Calculated properties

Q: What does r2SCAN give for Sr2ZnPN [#11]?
A: The rms displacement at 298 K (P, a) is 0.093 Å, the rms displacement at 298 K (P, b) is 0.080 Å, the rms displacement at 298 K (P, c) is 0.109 Å, the rms displacement at 298 K (N, a) is 0.084 Å, the rms displacement at 298 K (N, b) is 0.093 Å and the rms displacement at 298 K (N, c) is 0.102 Å.

Task: estimate the r²SCAN+rVV10 result for BaSr2S3 [#164].
Answer: rms displacement at 298 K (Ba, c) 0.096 Å, rms displacement at 298 K (Ba, perpendicular to c) 0.094 Å, rms displacement at 298 K (Sr, c) 0.092 Å, rms displacement at 298 K (Sr, perpendicular to c) 0.094 Å, rms displacement at 298 K (S, c) 0.096 Å and rms displacement at 298 K (S, perpendicular to c) 0.096 Å

Task: estimate the r2SCAN result for thortveitite-type Sc2Si2O7.
Answer: rms displacement at 298 K (Sc, a) 0.063 Å, rms displacement at 298 K (Sc, b) 0.061 Å, rms displacement at 298 K (Sc, c) 0.068 Å, rms displacement at 298 K (Si, a) 0.059 Å, rms displacement at 298 K (Si, b) 0.065 Å and rms displacement at 298 K (Si, c) 0.057 Å

Task: estimate the r2SCAN result for Ca2BiVO6 [Cmc21].
Answer: rms displacement at 298 K (Ca, a) 0.095 Å, rms displacement at 298 K (Ca, b) 0.114 Å, rms displacement at 298 K (Ca, c) 0.088 Å, rms displacement at 298 K (Bi, a) 0.093 Å, rms displacement at 298 K (Bi, b) 0.079 Å and rms displacement at 298 K (Bi, c) 0.075 Å

Q: What does r2SCAN give for LaYGa2O6 [#26]?
A: The rms displacement at 298 K (La, a) is 0.066 Å, the rms displacement at 298 K (La, b) is 0.067 Å, the rms displacement at 298 K (La, c) is 0.069 Å, the rms displacement at 298 K (Y, a) is 0.069 Å, the rms displacement at 298 K (Y, b) is 0.070 Å and the rms displacement at 298 K (Y, c) is 0.066 Å.

Q: What does r2SCAN give for Li4Ta3NbO12 [#146]?
A: The rms displacement at 298 K (O, c) is 0.079 Å and the rms displacement at 298 K (O, perpendicular to c) is 0.076 Å.

Q: What does r²SCAN+rVV10 give for AgGaSiSe4 [#82]?
A: The rms displacement at 298 K (Se, c) is 0.112 Å and the rms displacement at 298 K (Se, perpendicular to c) is 0.107 Å.

Q: What does r2SCAN give for orthorhombic CaZrO3 [#62]?
A: The rms displacement at 298 K (Ca, a) is 0.080 Å, the rms displacement at 298 K (Ca, b) is 0.094 Å, the rms displacement at 298 K (Ca, c) is 0.084 Å, the rms displacement at 298 K (Zr, a) is 0.058 Å, the rms displacement at 298 K (Zr, b) is 0.059 Å and the rms displacement at 298 K (Zr, c) is 0.060 Å.

Q: What does r2SCAN give for KScHBP2O9 [#2]?
A: The rms displacement at 298 K (P, a) is 0.072 Å, the rms displacement at 298 K (P, b) is 0.074 Å, the rms displacement at 298 K (P, c) is 0.079 Å, the rms displacement at 298 K (O, a) is 0.099 Å, the rms displacement at 298 K (O, b) is 0.101 Å and the rms displacement at 298 K (O, c) is 0.102 Å.

Q: What does r2SCAN give for NbNiB2 [#62]?
A: The rms displacement at 298 K (B, a) is 0.063 Å, the rms displacement at 298 K (B, b) is 0.060 Å and the rms displacement at 298 K (B, c) is 0.063 Å.

Q: What does r²SCAN+rVV10 give for GaCrSe3 [#36]?
A: The rms displacement at 298 K (Ga, a) is 0.094 Å, the rms displacement at 298 K (Ga, b) is 0.118 Å, the rms displacement at 298 K (Ga, c) is 0.089 Å, the rms displacement at 298 K (Cr, a) is 0.082 Å, the rms displacement at 298 K (Cr, b) is 0.092 Å and the rms displacement at 298 K (Cr, c) is 0.083 Å.

Task: estimate the r2SCAN result for EuZnAsF [P4/nmm].
Answer: rms displacement at 298 K (Eu, c) 0.108 Å, rms displacement at 298 K (Eu, perpendicular to c) 0.092 Å, rms displacement at 298 K (Zn, c) 0.116 Å, rms displacement at 298 K (Zn, perpendicular to c) 0.103 Å, rms displacement at 298 K (As, c) 0.096 Å and rms displacement at 298 K (As, perpendicular to c) 0.093 Å

Task: estimate the r²SCAN+rVV10 result for KCdAs [#129].
Answer: rms displacement at 298 K (K, c) 0.135 Å, rms displacement at 298 K (K, perpendicular to c) 0.139 Å, rms displacement at 298 K (Cd, c) 0.129 Å, rms displacement at 298 K (Cd, perpendicular to c) 0.113 Å, rms displacement at 298 K (As, c) 0.114 Å and rms displacement at 298 K (As, perpendicular to c) 0.109 Å

Task: estimate the r2SCAN result for ScSnF7 [#14].
Answer: rms displacement at 298 K (F, a) 0.115 Å, rms displacement at 298 K (F, b) 0.117 Å and rms displacement at 298 K (F, c) 0.112 Å

Q: What does r2SCAN give for Cs2LiAl3F12 [#166]?
A: The rms displacement at 298 K (F, c) is 0.118 Å and the rms displacement at 298 K (F, perpendicular to c) is 0.112 Å.

Q: What does r2SCAN give for Cs3PO4 [#62]?
A: The rms displacement at 298 K (O, a) is 0.146 Å, the rms displacement at 298 K (O, b) is 0.159 Å and the rms displacement at 298 K (O, c) is 0.166 Å.